Calculated properties

Calculations on substitutional calcium on the strontium site in CuPdSr2As2 in P-6m2 (substituted fraction x = 1/8) with HSE06 (remark: doubtful) yield a DOS near E_F (about ±0.4 eV) of 0.197 states/eV per atom.
Calculations on TaHf2Ge2 in P4/mbm with LAK yield a DOS near E_F (about ±0.4 eV) of 0.371 states/eV per atom.
With OFR2, we obtain for substitutional zirconium on the titanium site in Al8TiHf3 in R3m (substituted fraction x = 1/4) a DOS near E_F (about ±0.4 eV) of 0.386 states/eV per atom.
With PBEsol, we obtain for Hf6VZn5 in Cmmm (remark: without LO-TO splitting) a maximum zone-center phonon frequency (no LO-TO splitting) of 200 cm⁻¹.
With sX-LDA, we obtain for InSbTe2 (11-20) in R3m (10.7-Å-thick slab) a computed minimum direct band gap of 0.269 eV.
Calculations on GaZn4Au in P4/mmm with PBEsol yield a DOS near E_F (about ±0.2 eV) of 0.223 states/eV per atom.
With PBEsol, we obtain for Ca3MgB16 in Pm a DOS near E_F (about ±0.4 eV) of 0.028 states/eV per atom and an enthalpy of mixing ΔH_mix from the Pnma end members MgB4 and CaB4 of 9.806 meV atom⁻¹.
Calculations on BiPdCa in Pnma with PBEsol yield a cell volume per atom of 23.5 Å³ per atom.